Calculated properties

Within HSE06, CdCa2N2 (I4/mmm, tetragonal) is found to have a calculated minimum direct band gap of 1.72 eV.

Within HSE06, Li2Si3O7 (Pbcm, orthorhombic) is found to have a calculated minimum direct band gap of 7.25 eV.

Within HSE06, ordered Mg0.5Cd0.5Te (P-4m2, tetragonal) is found to have a calculated minimum direct band gap of 2.36 eV and a calculated electronic band gap E_g with SOC included of 2.08 eV.

Ge3As2O9 (P63/m, hexagonal) was studied in HSE06+D3, where its calculated minimum direct band gap equals 5.34 eV, its calculated density equals 4.15 g/cm³ and its energy relative to competing phases equals 74 meV atom⁻¹.

KGe (I41/acd, tetragonal) was studied in HSE06, where its calculated minimum direct band gap equals 1.74 eV.

pyrochlore V2Lu2O7 was studied in HSE06, where its calculated minimum direct band gap equals 2.41 eV, its calculated density equals 7.74 g/cm³ and its energy relative to competing phases equals 41 meV atom⁻¹.

Within HSE06, CdAsP (I212121) is found to have a calculated minimum direct band gap of 1.76 eV.

Within HSE06, ordered CdTe0.25S0.75 (P-43m, cubic) is found to have a calculated minimum direct band gap of 1.64 eV.